DFT results

TiCoZn2 (space group F-43m)
functional: r²SCAN
density ρ: 7.37 g/cc
energy of cohesion: 3.29 eV per atom
DOS at the Fermi level: 0.411 per eV per atom

rhombohedral Ca2NBr (space group R-3m)
functional: HSE
theoretical direct band gap: 3.55 eV
theoretical band gap with SOC: 3.53 eV

KSc3Te4 (space group P-3m1)
functional: r2SCAN+rVV10
net spin moment: 0.00 μB/atom

monoclinic RbCa3FeNb3O13 (space group P2_1)
functional: r²SCAN
maximum magnetic moment on an individual atom: 3.02 Bohr magnetons
saturation magnetization: 0.00 T
energy of the lowest non-ferromagnetic order relative to the ferromagnetic state: -13.4 meV per magnetic atom

orthorhombic (NO2)SbF6 (space group Cmmm)
functional: r2SCAN+rVV10
density ρ: 3.62 g/cc
decomposition energy ΔEd (compound minus competing phases): -78 meV atom⁻¹
energy of cohesion: 3.62 eV per atom

cubic ThPd3 (space group Pm-3m), (111) surface, sites: 2
functional: RPA, on RPBE's structures
RPA adsorption energy of CO: -0.52 eV

cubic Fe7Co (space group Im-3m), (100) surface, slab: large
functional: r²SCAN
H adsorption energy (r2SCAN): -0.39 eV
N adsorption energy (r2SCAN): -1.46 eV
difference in adsorption energies (H minus N) at the r²SCAN level: 1.06 eV

orthorhombic NaLaTa2O7 (space group Imma)
functional: r²SCAN
formation energy: -3.20 eV per atom

tetragonal NaLiHgSiS4 (space group I-4)
functional: r2SCAN+rVV10
density ρ: 3.69 g/cc
decomposition energy ΔEd (compound minus competing phases): 6 meV atom⁻¹
energy of cohesion: 3.54 eV per atom

tetragonal ZrAgH (space group P4/nmm)
functional: r²SCAN
density ρ: 7.88 g/cc
decomposition energy ΔEd (compound minus competing phases): 57 meV atom⁻¹
energy of cohesion: 3.93 eV per atom
DOS at the Fermi level: 0.52 per eV per atom

KCN (space group Pmmn)
functional: r2SCAN+rVV10
density ρ: 1.65 g/cc
energy of cohesion: 4.86 eV per atom
experimental value: KCN (Fm-3m): density = 1.5 g/cm³ (298 K)

tetragonal AuGa2Te5 (space group I4/m)
functional: r²SCAN
net spin moment: 0.00 μB/atom